First-principles data

crystal, case, functional, remark, "core-level Ta 4f7/2 binding energy (from the Fermi level, calibrated to one measured line) [eV]", core-level Ta 4f7/2 binding-energy shift (relative to the substrate's own line) [eV], initial-state part of the Ta 4f7/2 shift (relative to the substrate's own line) [eV], final-state (screening) part of the Ta 4f7/2 shift (relative to the substrate's own line) [eV]
adsorbate-free Ta(110), "surface Ta atom (bonded to 10 Ta, and to 3 C and N of the adsorbate; 0.1 Å above the adsorbate-free surface's top heavy atom) beside intact adsorbed pyridine, coverage 0.81 per nm²", r2SCAN ΔSCF on r2SCAN+rVV10 geometries, "its lab check passed, but had no case like this", 22.17, 0.60, 0.56, 0.04